Computed values

- BiCeTl₂Se₄ (P2/m): r²SCAN+rVV10 Bader volume averaged over Tl sites 31.1 Å3, Bader volume averaged over Ce sites 21.4 Å3, Bader volume averaged over Bi sites 24.2 Å3, Bader volume averaged over Se sites 33.6 Å3
- GaLaBa (P4/nmm): r²SCAN+rVV10 Bader volume averaged over Ba sites 43.0 Å3, Bader volume averaged over La sites 28.4 Å3, Bader volume averaged over Ga sites 36.8 Å3
- Mg14CoBi (P-6m2): DFT (r2SCAN) Bader volume averaged over Co sites 53.0 Å3, Bader volume averaged over Bi sites 51.1 Å3
- MoIrTe₄ (P1): r²SCAN+rVV10 Bader volume averaged over Ir sites 18.9 Å3, Bader volume averaged over Mo sites 15.4 Å3, Bader volume averaged over Te sites 30.9 Å3
- VCr₄KSe₈ (P1̄): DFT (r2SCAN) Bader volume averaged over K sites 23.1 Å3, Bader volume averaged over Cr sites 10.8 Å3, Bader volume averaged over V sites 10.3 Å3, Bader volume averaged over Se sites 28.8 Å3
- NpNCl (R3̄m): r²SCAN+rVV10 Bader volume averaged over Np sites 17.5 Å3, Bader volume averaged over N sites 12.9 Å3, Bader volume averaged over Cl sites 28.7 Å3
- Ce₂RbS₄ (Pnma): r²SCAN+rVV10 Bader volume averaged over Rb sites 26.3 Å3, Bader volume averaged over Ce sites 19.6 Å3, Bader volume averaged over S sites 32.1 Å3
- LaY2Mg (P4mm): DFT (r2SCAN) Bader volume averaged over La sites 35.9 Å3, Bader volume averaged over Y sites 30.6 Å3, Bader volume averaged over Mg sites 30.8 Å3
- PtBa₄ (Cmce): r²SCAN+rVV10 Bader volume averaged over Ba sites 53.6 Å3, Bader volume averaged over Pt sites 48.4 Å3
- Cs2OsBr2Cl4 (I4/mmm): r²SCAN+rVV10 Bader volume averaged over Cs sites 35.3 Å3, Bader volume averaged over Os sites 14.3 Å3, Bader volume averaged over Br sites 34.4 Å3, Bader volume averaged over Cl sites 29.6 Å3
- Sr11Ga4Sn3 (Fm-3m): DFT (r2SCAN) Bader volume averaged over Sr sites 26.3 Å3, Bader volume averaged over Ga sites 38.7 Å3, Bader volume averaged over Sn sites 64.6 Å3
- BaFeB (P4/nmm): r²SCAN+rVV10 Bader volume averaged over Ba sites 38.8 Å3, Bader volume averaged over Fe sites 12.2 Å3, Bader volume averaged over B sites 15.4 Å3
- Pu₃URb₄S₈ (R3̄m): r²SCAN+rVV10 Bader volume averaged over Rb sites 27.8 Å3, Bader volume averaged over U sites 21.3 Å3, Bader volume averaged over Pu sites 21.1 Å3, Bader volume averaged over S sites 32.3 Å3
- CrCeOSe₂ (C2/m): DFT (r2SCAN) Bader volume averaged over Ce sites 18.4 Å3, Bader volume averaged over Cr sites 10.4 Å3, Bader volume averaged over O sites 12.2 Å3, Bader volume averaged over Se sites 26.3 Å3
- In₂Pd₃Ce (Pnma): DFT (r2SCAN) Bader volume averaged over Ce sites 20.3 Å3, Bader volume averaged over Pd sites 20.3 Å3, Bader volume averaged over In sites 18.9 Å3